Simulation summary

N in-diffusion at Si-terminated NbSi2(10-12), the most weakly bound atom of an adsorbed layer of 4.9 N atoms/nm² (5 per cell), with the others left on the surface, from its most stable site on the surface to that up to 2.15 Å deep by r²SCAN+rVV10 + harmonic transition-state theory on rescaled rev-vdW-DF2 geometries and vibrations (remark: not checked against measurements) -> log10 of the rate constant in s⁻¹ (200 °C) -0.9, log10 of the rate constant in s⁻¹ (300 °C) 1.5, log10 of the rate constant in s⁻¹ (400 °C) 3.3